DFT results

O interstitial near SiO$_{2}$ on both polar faces of Al$_{0.25}$Ga$_{0.75}$N, 2.4 Å into the Al0.25Ga0.75N from interface 2, the N face, (000-1), of Al0.25Ga0.75N against SiO2, bonded to 2 Al + 2 Ga at charge +2, bonded to 2 Al + 1 Ga at charge -2 by DFT-HSE06 (remark: one site in one model; this method missed its lab check) -> isotropic part of the 14N hyperfine tensor at the atom with the largest spin, charge state -1 34.2 MHz
V_Ga near the Si$_{3}$N$_{4}$/Al$_{0.25}$Ga$_{0.75}$N interface on the polar faces of Al$_{0.25}$Ga$_{0.75}$N, interface 2: N-polar Al$_{0.25}$Ga$_{0.75}$N(000$\bar{1}$) against Si$_{3}$N$_{4}$, site 3.9 Å into Al$_{0.25}$Ga$_{0.75}$N with 4 N neighbours by DFT-HSE06 (remark: one site in one model; this method missed its lab check) -> isotropic part of the 14N hyperfine tensor at the atom with the largest spin, charge state +1 8.5 MHz
N-decorated O vacancy near the interface of amorphous SiO$_{2}$ on amorphous InGaZnO$_{4}$, within non-crystalline InGaZnO$_{4}$, 6.3 Å from interface no. 2 by DFT-HSE06 (remark: one site in one model; this method missed its lab check) -> isotropic part of the 14N hyperfine tensor at the atom with the largest spin, charge state 0 24.4 MHz
V_Ga close to the coherent Al$_{0.5}$Ga$_{0.5}$N/GaN(0001) heterointerface, Al$_{0.5}$Ga$_{0.5}$N strained to GaN, 6.0 Å inside Al$_{0.5}$Ga$_{0.5}$N, measured from interface 2 with the N-polar (000$\bar{1}$) face of GaN, bonded to 4 N by DFT-HSE06 (remark: one site in one model; this method missed its lab check) -> isotropic part of the 14N hyperfine tensor at the atom with the largest spin, charge state 0 10.4 MHz